Simulation summary

We ran HSE06 on CdAl4Sb4S in R3m and found that its net magnetic moment μ is 0.00 μB/atom.

When Be2EuN2 in I4/mcm, #140 is calculated with r2SCAN+rVV10 (remark: the magnetic order is undecided), the net magnetic moment μ is 1.40 μB/atom.

We ran r2SCANh on Ag24NO32P7 in I23, #197 and found that its net magnetic moment μ is 0.00 μB/atom.

We ran r2SCAN+rVV10 on As4CdGe2Mg in I-4, #82 and found that its net magnetic moment μ is 0.00 μB/atom.

We ran r2SCANh on As32Be16Ge15Sb in P-4, #81 and found that its net magnetic moment μ is 0.00 μB/atom.

When In5Ni2Sc4 in P2/m, #10 is calculated with r2SCAN, the net magnetic moment μ is 0.00 μB/atom.

We ran r2SCAN on Al2Mg3N4 in C2/c, #15 and found that its net magnetic moment μ is 0.00 μB/atom.

We ran r2SCAN on HfTiAl in P63/mmc and found that its net magnetic moment μ is 0.00 μB/atom.